{"compound": "L21 ScCu₂In", "method": "r²SCAN + spin-orbit coupling", "remark": "not checked against measurements", "squared Drude plasma energy [eV²]": 24.7}
{"compound": "B20 RhSi", "space_group": "P2₁3", "method": "r²SCAN + spin-orbit coupling", "remark": "not checked against measurements", "squared Drude plasma energy [eV²]": 2.00}
{"compound": "YCo₂Si₂", "space_group": "I4/mmm", "method": "r²SCAN + spin-orbit coupling", "remark": "not checked against measurements", "squared Drude plasma frequency (ħω_p)² along a [eV²]": 11.9, "c-axis Drude plasma energy squared [eV²]": 26.0}
{"compound": "HfMo₂", "space_group": "Fd3̄m", "method": "r²SCAN", "remark": "not checked against measurements", "squared Drude plasma energy [eV²]": 26.5}
{"compound": "SrAg₅", "space_group": "P6/mmm", "method": "PBEsol", "remark": "not checked against measurements", "squared Drude plasma frequency (ħω_p)² along a [eV²]": 30.1, "c-axis Drude plasma energy squared [eV²]": 62.3}
{"compound": "MgAg2In", "space_group": "Fm-3m", "method": "r²SCAN", "remark": "not checked against measurements; the lattice has imaginary phonons at 295 K in one or more functionals", "squared Drude plasma energy [eV²]": 59.5}
{"compound": "B2 RuAl", "space_group": "Pm-3m", "method": "PBEsol", "remark": "not checked against measurements", "squared Drude plasma energy [eV²]": 62.2}
{"compound": "B19 MoIr", "space_group": "Pmma", "method": "RPBE", "remark": "not checked against measurements", "squared Drude plasma frequency (ħω_p)² along a [eV²]": 46.4, "b-axis Drude plasma energy squared [eV²]": 47.8, "c-axis Drude plasma energy squared [eV²]": 39.4}
{"compound": "MgCu2-type Al₂La", "method": "RPBE", "remark": "not checked against measurements", "squared Drude plasma energy [eV²]": 13.0}